First-principles data

According to PET-OMAD-S (machine-learned potential), NbWAl6 [P4/mmm] has an elastic stiffness constant C11 of 173.1 GPa, an elastic stiffness constant C12 of 178.2 GPa, an elastic stiffness constant C13 of 60.51 GPa, an elastic stiffness constant C33 of 280.4 GPa and an elastic stiffness constant C44 of 90.00 GPa.

According to SevenNet-0 (machine-learned potential), RuPd2NiGe2 [P4/nmm] has an elastic stiffness constant C11 of 171.9 GPa, an elastic stiffness constant C12 of 161.0 GPa, an elastic stiffness constant C13 of 141.3 GPa, an elastic stiffness constant C33 of 264.2 GPa and an elastic stiffness constant C44 of -12.15 GPa.

At the PBE+D3(BJ) level, LiSbSe2 [P4/nmm] (remark: doubtful: the cell is unstable against strain in DFT) shows an elastic stiffness constant C11 of 96.51 GPa, an elastic stiffness constant C12 of 43.21 GPa, an elastic stiffness constant C13 of 16.21 GPa, an elastic stiffness constant C33 of 65.52 GPa and an elastic stiffness constant C44 of -43.02 GPa.

According to MACE-MPA-0 (machine-learned potential), MnCoSn2 [Fm-3m] (remark: not the ground state) has an elastic stiffness constant C11 of 75.64 GPa, an elastic stiffness constant C12 of 59.92 GPa and an elastic stiffness constant C44 of -2.15 GPa.